{"compound": "the third transition state in the aqueous cleavage of the Ge-N bond of GeF3-NH2 (a cluster model of the oxidised surface of a nitride of Ge) by acid hydrolysis with H3O⁺", "system": "3 further explicit waters, etchant at 1 mol/L, associative path; at this point: Ge-O forms", "method": "B3LYP-D4/C-PCM", "Ge-N bond distance (bond to the leaving group) [Å]": 1.942, "magnitude of the imaginary vibrational frequency [1/cm]": 108, "germanium–oxygen separation along the forming bond [Å]": 3.078, "angle of the bond being formed to the leaving-group bond [°]": 62}